Computed values

InGa7Se7S (P3m1), +2% biaxial strain in the (0001) plane / r2SCAN+D3(BJ) / strain normal to the (0001) plane: -1.172 %
Ta2Ti3Zr3N2 (Fmmm) / rev-vdW-DF2 / density of states within about 0.2 eV of the Fermi level: 0.764 states/eV per atom